{"compound": "substitutional La_Hf defect at the (010) 180° domain wall of Pca2_1 HfO2", "system": "no sign change of the tetragonal X2⁻ mode, polar layers in register, net charge -1, defect at fractional position (0, 0, 0) of the nonpolar parent, wall area 106 Å² per defect", "method": "HSE06 on r2SCAN+rVV10 geometries", "remark": "not checked against measurements; uncorrected for its images' field, which can attract the wall", "energy of attraction between the defect and the domain wall (negative if they repel) [eV]": 0.197, "magnitude of the defect energy difference between the two domains [eV]": 0.004}
{"compound": "B in place of Al at the 180° domain wall on (21-30) in wurtzite AlN", "system": "an IDB* with a kink every 2½ cells, whose step moves those kinks, at +4% biaxial strain across the polar axis, charge 0, one defect per 83 Å² of wall", "method": "PBEsol on r2SCAN+rVV10 geometries", "remark": "not checked against measurements", "energy of attraction between the defect and the domain wall (negative if they repel) [eV]": 0.093, "magnitude of the defect energy difference between the two domains [eV]": 0.000}
{"compound": "substitutional Mn on the Al site at the 180° domain wall lying in the (10-10) plane of wurtzite AlN", "system": "zigzag inversion domain boundary (IDB*), charge state q = -1, one defect per 93 Å² of wall", "method": "r2SCAN on r2SCAN+rVV10 geometries", "remark": "not checked against measurements; uncorrected for its images' field, which can attract the wall", "energy of attraction between the defect and the domain wall (negative if they repel) [eV]": 0.041, "magnitude of the defect energy difference between the two domains [eV]": 0.000}
{"compound": "vacant O site at the 180° domain wall lying in the (010) plane of the polar o-phase (Pca2₁) of Hf0.5Zr0.5O2", "system": "with the tetragonal pattern reversed and the polar layers in register, which is locally Pbca, cations ordered in planes that alternate along c, charge +2, defect at (0.25, 0.25, 0.25) of the non-polar parent's cell, 4-fold O site, one defect per 53 Å² of wall", "method": "r2SCAN+rVV10", "remark": "not checked against measurements; uncorrected for its images' field, which can attract the wall", "energy of attraction between the defect and the domain wall (negative if they repel) [eV]": -0.002, "magnitude of the defect energy difference between the two domains [eV]": 0.070}